DFT results

compound	space group	case	functional	remark	result
cubic SrTiO₃	#221	Mg-for-Sr substitution	DD-RSH-CAM	-	nearest-neighbour Mg–O distance, charge state +2 2.09 angstrom; Mg displacement from the ideal lattice site, charge state +2 0.59 angstrom; nearest-neighbour Mg–O distance, charge state 0 2.03 angstrom; Mg displacement from the ideal lattice site, charge state 0 0.89 angstrom
zircon-type ZrSiO₄	-	Mg-for-Zr substitution	r²SCAN	this charge state isn't settled	nearest-neighbour Mg–O distance, charge state +1 1.87 angstrom; Mg displacement from the ideal lattice site, charge state +1 0.38 angstrom
fluorite CeO₂	-	Mg in an interstitial position	DD-RSH-CAM	this charge state isn't settled	nearest-neighbour Mg–O distance, charge state +2 2.25 angstrom; nearest-neighbour Mg–O distance, charge state +1 2.25 angstrom
m-HfO₂	-	Mg-for-Hf substitution	HSE	this charge state isn't settled	nearest-neighbour Mg–O distance, charge state +2 1.98 angstrom; Mg displacement from the ideal lattice site, charge state +2 0.36 angstrom; nearest-neighbour Mg–O distance, charge state +1 2.02 angstrom; Mg displacement from the ideal lattice site, charge state +1 0.44 angstrom; nearest-neighbour Mg–O distance, charge state 0 2.03 angstrom; Mg displacement from the ideal lattice site, charge state 0 0.23 angstrom